C18H10F4 [P-1] was studied in r²SCAN+rVV10, where its energy separation ΔE to the next valence band equals 0.63 eV. SnSb6Te10 [R-3m] was studied in r²SCAN+rVV10, where its energy separation ΔE to the next valence band equals 0.09 eV. Within r²SCAN+rVV10, Sr2SeBr2 [R-3m] is found to have an energy separation ΔE to the next valence band of 0.00 eV. Within r2SCAN, PtSi3P2 [P1] is found to have an energy separation ΔE to the next valence band of 0.22 eV.